Simulation summary

We ran HSE06 hybrid DFT on an arsenic–platinum defect pair (As_Si–Pt_Si) in Si (net spin 0 μB at charge +1 and 1 μB at charge 0) (remark: such values missed their lab check) and found that its emission linewidth at 0 K for electron capture by the +1 charge state is 0.11 eV and its full width at half maximum of the emission band at 0 K for hole capture at charge 0 is 0.12 eV.
We ran DD-r²SCAN on a magnesium–vacancy defect pair (Mg_Al–V_O) in alpha-Al2O3 (R-3c, No. 167) (net spin 1 μB at charge 0 and 0 μB at charge -1) (remark: such values missed their lab check) and found that its emission linewidth at 0 K for electron capture by the 0 charge state is 0.78 eV and its full width at half maximum of the emission band at 0 K for hole capture at charge -1 is 0.82 eV.
When a carbon–silicon defect pair (C_O–Si_Hf) in monoclinic HfO2 (on the O site with 4 Hf neighbours at a mean 2.20 Å, net spin 0 μB at charge 0 and 1 μB at charge -1) is calculated with HISS (remark: it has rearranged away from the named sites; one charge is never the lowest (negative U); a lower electronic state was found; one vibration describes it poorly; the host also self-traps holes; such values missed their lab check), the full width at half maximum of the emission band at 0 K for hole capture at charge -1 is 0.47 eV.
When a beryllium–fluorine defect pair (Be_Ga–F_N) in GaN (net spin 1 μB at charge 0 and 0 μB at charge -1) is calculated with HSE06 hybrid DFT (remark: one charge is never the lowest (negative U); such values missed their lab check), the full width at half maximum of the emission band at 0 K for hole capture at charge -1 is 0.46 eV.
We ran HISS on C on O's site in HfZrO4 (Pc) (on the O site with 2 Hf + 2 Zr neighbours at a mean 2.19 Å, net spin 0 μB at charge +4 and 1 μB at charge +3, in a metastable form at charge +4) (remark: it has rearranged away from the named sites; such values missed their lab check) and found that its emission linewidth at 0 K for electron capture by the +4 charge state is 0.58 eV.
We ran r2SCAN meta-GGA on an aluminum substitutional on carbon (Al_C) in 4H-SiC (P6_3mc, No. 186) (on the quasi-cubic site of C, net spin 2 μB at charge +3 and 1 μB at charge +2) (remark: the spin is unsure; the same atoms are lower as another defect; such values missed their lab check) and found that its emission linewidth at 0 K for electron capture by the +3 charge state is 0.38 eV.
We ran HSE06 hybrid DFT on an aluminum–vacancy defect pair (Al_Ga–V_O) in β-Ga2O3 (on the O site with 3 Ga neighbours at a mean 1.91 Å and the Ga site with 6 O neighbours at a mean 2.00 Å, net spin 0 μB at charge +2 and 1 μB at charge +1, in a metastable form at charge +2) (remark: one charge is never the lowest (negative U); the pair isn't bound at some charges; one vibration describes it poorly; the host also self-traps holes; such values missed their lab check) and found that its full width at half maximum of the emission band at 0 K for hole capture at charge +1 is 0.49 eV.
When a potassium substitutional on aluminum (K_Al) in AlN (net spin 1 μB at charge -1 and 0 μB at charge -2) is calculated with HSE06 hybrid DFT (remark: such values missed their lab check), the emission linewidth at 0 K for electron capture by the -1 charge state is 0.53 eV.
When Fe on Y's site in cubic Y2O3 (Ia-3) (on the Y site with 6 O neighbours at a mean 2.28 Å, net spin 4 μB at charge -1 and 3 μB at charge -2, in a metastable form at charge -1) is calculated with DD-r²SCAN (remark: a lower electronic state was found; the host also self-traps holes; such values missed their lab check), the full width at half maximum of the emission band at 0 K for hole capture at charge -2 is 0.53 eV.